Calculated properties

- clean Si(001)-2×1 at an in-plane strain of +1.5%, neutral Te atom on Si's site, 2.44 nm² cell: rev-vdW-DF2//r²SCAN+rVV10 (remark: r2SCAN+rVV10 missed its lab check; its electronic state is in doubt; may include the trapping of the dopant's carrier) segregation energy from the ninth to the second atomic layer, negative if favourable -1.08 eV, segregation energy from layer 9 to layer 3 (between dimer rows), negative if favorable -0.68 eV, energy of the atom in the third layer under a dimer row relative to the ninth layer -0.68 eV, segregation energy from layer 9 to layer 4 (between dimer rows), negative if favorable -0.61 eV, segregation energy from layer 9 to layer 6, negative if favorable -0.31 eV
- hydrogen-terminated Ge(001)-2×1 surface, neutral Se atom on Ge's site, 1.28 nm² cell: r²SCAN+rVV10 (remark: this method missed its lab check) segregation energy from the ninth to the second atomic layer, negative if favourable -0.33 eV, segregation energy from layer 9 to layer 3 (between dimer rows), negative if favorable -0.10 eV, segregation energy from layer 9 to layer 4 (between dimer rows), negative if favorable -0.08 eV, E_seg(9→4), site below a dimer row, negative = favourable 0.12 eV, segregation energy from layer 9 to layer 6, negative if favorable 0.01 eV, segregation energy from layer 9 to the outermost layer with the H at that surface site desorbed as ½ H2, negative if favored -1.29 eV
- clean Si(001)-2×1 at an in-plane strain of −1.5%, neutral Sb atom on Si's site, 2.29 nm² cell: r²SCAN+rVV10 (remark: this method missed its lab check; may include the trapping of the dopant's carrier; the reference's carrier lies at the surface, so it depends on that one's depth) segregation energy from the ninth to the second atomic layer, negative if favourable -0.56 eV